Calculated properties

At the r2SCAN level, an O–O defect pair (OAs–OAs) in B3 aluminium arsenide (charge +2, C2v symmetry, local vibrational mode: the 5th highest of 10 found about its light atoms) (remark: further local modes may be missing; may lie within the host's longitudinal optical band) shows a harmonic wavenumber of 418 cm-1 and a harmonic wavenumber (¹⁸O in place of ¹⁶O at both of the defect's O) of 416 cm-1.
At the r2SCAN+rVV10 level, a gain peak (mostly the C-O stretch of CO bonded to Ru) in the infrared difference spectrum (after less before, reacting groups only, field normal to the surface, 20 cm-1 line width) of the step Ru(dmbd)(CO)3 → Ru(dmbd)(CO)2* + CO* (dmbd = 2,3-dimethylbutadiene) on clean Al(111) surface (lateral cell size 1.1 nm²) (remark: such values missed their lab check in r2SCAN+rVV10; the product may have lower forms) shows a harmonic wavenumber of 2013 cm-1.
According to rev-vdW-DF2, the band of the torsion of OH bonded to Hf (mixed with the motion of the slab's own bonds; one mode per cell) at the reacting site before the step O-H* + SiH3(NSi2H6) → O-SiH3* + disilazane on hydroxyl-terminated monoclinic HfO2(-111) with 2.3 terminal and 2.3 bridged OH per nm² (lateral cell size 1.3 nm²) (remark: such values missed their lab check in r2SCAN+rVV10; less sure, as it couples to atoms that were held) has a harmonic wavenumber of 544 cm-1.
According to PBEsol, the band of the symmetric C-H stretch of CH2 bonded to two C (one mode per cell) at the reacting site after the step N-H* + Si(nPr)(OMe)3 → N-Si(nPr)(OMe)2* + MeOH on β-Si3N4(0001) functionalized with NH2 at 6.0/nm² and NH at 6.0/nm² (lateral cell size 1.5 nm²) (remark: such values missed their lab check in r2SCAN+rVV10; the product may have lower forms) has a harmonic wavenumber of 2944 cm-1.
According to rev-vdW-DF2, the band of the symmetric Si-C stretch of CH3 bonded to Si (mixed with the symmetric Si-O stretch of O bonded to two Si; one mode per cell) at the reacting site before the step O-SiMe3* + Sn(NMe2)4 → O-Sn(NMe2)3* + SiMe3(NMe2) (earlier: SiMe3(NMe2) binds at O-H and loses NMe2 as HNMe2) on α-cristobalite SiO2(101) with 4.9 single silanols per nm² (1.6 nm² cell) (remark: such values missed their lab check in r2SCAN+rVV10; less sure, as it couples to atoms that were held) has a harmonic wavenumber of 579 cm-1.
According to HSE06 at r2SCAN's lattice, a P–P defect pair (PTe–PTe) in zinc-blende cadmium(II) telluride (charge +2, C1 symmetry, local vibrational mode: the 3rd highest of 7 found about its light atoms, shared by the defect's P and P) has a harmonic wavenumber (64-site cell, one k-point) of 321 cm-1.
According to HSE06-D3(BJ), the band of the bend of NH bonded to three Al (the lower in wavenumber of 2 such; one mode per cell) at the reacting site before the step O-H* + HfCl4 → O-HfCl3* + HCl on AlN(10-10), with one OH on each top Al and one H on each top N (0.9 nm² cell) has a harmonic wavenumber of 952 cm-1.
At the PBEsol level, a Sn–N defect pair (SnGe–NGe) in α-germanium (at the measured lattice, charge +1, C3v symmetry, local vibrational mode: the highest of 2) shows a harmonic wavenumber (64-site cell, one k-point) of 415 cm-1.
According to r2SCAN+rVV10, the band of the Ga-O stretch of OH bonded to Ga (3 modes per cell) at the reacting site after the step O-H* + SiMe3(NMe2) → O-SiMe3* + HNMe2 on GaAs(110) with OH and H coadsorbed one per site on all first-layer Ga and As atoms respectively (lateral cell size 1.4 nm²) (remark: the product may have lower forms) has a harmonic wavenumber (intensity-weighted mean) of 623 cm-1 and a harmonic wavenumber with D in place of H of 605 cm-1.
According to PBEsol, the band of the antisymmetric C-H stretch of CH3 bonded to Si (2 modes per cell) at the reacting site after the step SiH3CH3(g) → SiH2CH3* + H* (at two bonded surface atoms (bare Ge and bare Ge)) on H-terminated Si(110) (apart from the reaction site) (lateral cell size 1.3 nm²) (remark: the product may have lower forms) has a harmonic wavenumber (intensity-weighted mean) of 3042 cm-1.
According to rev-vdW-DF2, the band of the symmetric Ru-C stretch of CH bonded to two C and Ru (mixed with the skeletal bend at CH bonded to two C and Ru; one mode per cell) at the reacting site before the step C5H5* → C5H4* + H* (earlier: Cp is adsorbed alone) on clean Ru(0001) surface (lateral cell size 1.0 nm²) (remark: such values missed their lab check in r2SCAN+rVV10) has a harmonic wavenumber of 307 cm-1.
According to r2SCAN+rVV10, the band of the skeletal bend at N bonded to two C and Si (the highest in wavenumber of 3 such; one mode per cell) at the reacting site before the step O-SiH2(NEt2)* + H2O → O-SiH2(OH)* + HNEt2 (earlier: SiH2(NEt2)2 binds at O-H and loses NEt2 as HNEt2) on a-InGaZnO4 terminated by OH at an areal density of 6.9 nm⁻² (lateral cell size 1.2 nm²) (remark: such values missed their lab check in r2SCAN+rVV10; one small patch, and a learned potential made the glass) has a harmonic wavenumber of 496 cm-1 and a harmonic wavenumber with D in place of H of 445 cm-1.